Calculated properties

DFT-r2SCAN run on a-InGaZnO (In:Ga:Zn = 1:1:2), Zn atom (bonded to 4 O; 3.18 Å from the defect) at interstitial H (charge -1; as a hydroxyl; nearest metals Zn at 2.5 Å, In at 2.6 Å, Zn at 2.6 Å, Zn at 2.9 Å and Zn at 3.0 Å) (remark: not checked against measurements; a learned potential made the glass; it may ionize in a larger cell; metals trap two of the electrons, and in HSE06 such forms are almost never as stable as charge +1; includes a lasting rearrangement of the glass; without the cell's charged background, about 0.2 eV higher per unit of positive charge; with the core hole its sign may differ) finished: initial-state Zn 1s binding-energy shift (relative to its element's mean in the defect-free film) = -0.02 eV, initial-state Zn 1s binding-energy shift (relative to the same atom without the defect) = 0.02 eV
DFT-r2SCAN run on a-InGaZnO (In:Ga:Zn = 1:1:4), Zn atom (neighbours O at 1.94, 1.99 and 2.01 Å; H at 1.67 Å; nearest metal Zn at 2.76 Å; 1.67 Å from the defect) at interstitial H (charge -1; as H on metal; nearest metals Zn at 1.7 Å, Zn at 1.7 Å, In at 2.8 Å, Ga at 3.0 Å and Zn at 3.4 Å) (remark: not checked against measurements; a learned potential made the glass; usually not the lowest form at this charge; without the cell's charged background, about 0.2 eV higher per unit of positive charge; with the core hole its sign may differ) finished: initial-state Zn 1s binding-energy shift (relative to its element's mean in the defect-free film) = 0.30 eV, initial-state Zn 1s binding-energy shift (relative to the same atom without the defect) = 0.57 eV
DFT-r2SCAN run on low-density a-InGaZnO4 (ρ = 4.75 g/cm³), Zn atom (bonded to 4 O; 3.82 Å from the defect) at an O vacancy holding two H (charge 0; as two H on metals; the missing O was bonded to 2 In and 1 Ga; nearest metals Ga at 1.9 Å, In at 2.3 Å, In at 2.3 Å, In at 3.5 Å and Zn at 4.0 Å) (remark: not checked against measurements; a learned potential made the glass; with the core hole its sign may differ) finished: initial-state Zn 1s binding-energy shift (relative to its element's mean in the defect-free film) = -0.46 eV, initial-state Zn 1s binding-energy shift (relative to the same atom without the defect) = 0.07 eV
DFT-r2SCAN run on a-InGaZnO (In:Ga:Zn = 2:1:1), Zn atom (bonded to 4 O; 3.88 Å from the defect) at an O vacancy (charge 0; the missing O was bonded to 4 In; nearest metals In at 1.7 Å, In at 1.9 Å, In at 2.4 Å, In at 2.7 Å and In at 3.6 Å) (remark: not checked against measurements; a learned potential made the glass; with the core hole its sign may differ) finished: initial-state Zn 1s binding-energy shift (relative to its element's mean in the defect-free film) = 0.24 eV, initial-state Zn 1s binding-energy shift (relative to the same atom without the defect) = 0.16 eV
DFT-r2SCAN run on amorphous In-Zn-O with In:Zn = 1:5, Zn atom (bonded to 4 O; 3.83 Å from the defect) at an O vacancy (charge +2; the missing O was bonded to 4 Zn; nearest metals Zn at 1.9 Å, Zn at 2.0 Å, Zn at 2.1 Å, Zn at 2.5 Å and Zn at 2.9 Å) (remark: not checked against measurements; a learned potential made the glass; without the cell's charged background, about 0.2 eV higher per unit of positive charge; with the core hole its sign may differ) finished: initial-state Zn 1s binding-energy shift (relative to its element's mean in the defect-free film) = -0.22 eV, initial-state Zn 1s binding-energy shift (relative to the same atom without the defect) = 0.08 eV
DFT-r2SCAN run on a-InGaZnO (In:Ga:Zn = 3:1:1), Zn atom (bonded to 4 O; 3.79 Å from the defect) at interstitial H (charge -1; as H on metal; nearest metals In at 1.9 Å, In at 2.0 Å, In at 2.7 Å, Zn at 2.9 Å and In at 3.2 Å) (remark: not checked against measurements; a learned potential made the glass; usually not the lowest form at this charge; includes a lasting rearrangement of the glass; without the cell's charged background, about 0.2 eV higher per unit of positive charge; with the core hole its sign may differ) finished: initial-state Zn 1s binding-energy shift (relative to its element's mean in the defect-free film) = -0.14 eV, initial-state Zn 1s binding-energy shift (relative to the same atom without the defect) = -0.71 eV
DFT-r2SCAN run on amorphous Ga-Zn-O with Ga:Zn = 1:1, Zn atom (bonded to 4 O; 3.69 Å from the defect) at an O vacancy (charge 0; the missing O was bonded to 2 Ga and 1 Zn; nearest metals Ga at 1.4 Å, Zn at 1.8 Å, Ga at 2.1 Å, Ga at 3.3 Å and Zn at 3.3 Å) (remark: not checked against measurements; a learned potential made the glass; with the core hole its sign may differ) finished: initial-state Zn 1s binding-energy shift (relative to its element's mean in the defect-free film) = 0.02 eV, initial-state Zn 1s binding-energy shift (relative to the same atom without the defect) = -0.10 eV
DFT-r2SCAN run on amorphous In-Zn oxide (In:Zn = 1:3), Zn atom (bonded to 3 O; to 4 O without the defect; 1.48 Å from the defect) at an O vacancy holding one H (charge -1; as H on metal; the missing O was bonded to 1 In and 3 Zn; nearest metals Zn at 1.5 Å, Zn at 1.7 Å, Zn at 1.8 Å, Zn at 2.6 Å and Zn at 2.9 Å) (remark: not checked against measurements; a learned potential made the glass; metals trap two of the electrons, and in HSE06 such forms are almost never as stable as charge +1; without the cell's charged background, about 0.2 eV higher per unit of positive charge; with the core hole its sign may differ) finished: initial-state Zn 1s binding-energy shift (relative to its element's mean in the defect-free film) = 0.74 eV, initial-state Zn 1s binding-energy shift (relative to the same atom without the defect) = 0.65 eV